DFT results

tetragonal MgSiSb2 (No. 123) by DFT-PBE → density of states within about 0.2 eV of the Fermi level 0.490 states/eV per atom
tetragonal BaAl4 (No. 139), (001)-plane biaxial strain: +4.5% by RPBE → density of states within about 0.2 eV of the Fermi level 0.348 states/eV per atom, energy relative to the unstrained cell 23.82 meV/atom, mean in-plane stress, positive in tension 3.121 GPa
HfV3Si3Ge (Pm) by DFT-PBE → density of states within about 0.2 eV of the Fermi level 0.848 states/eV per atom, spin polarisation near the Fermi level 14.97 %, largest spin moment on one atom 0.582 μB
rock-salt NbC (Fm-3m), -1.6% biaxial strain in the (001) plane by DFT-PBEsol → density of states within about 0.2 eV of the Fermi level 0.349 states/eV per atom, mean Fermi velocity 8.363 10⁵ m/s, energy relative to the unstrained cell 15.52 meV/atom, mean in-plane stress, positive in tension -14.17 GPa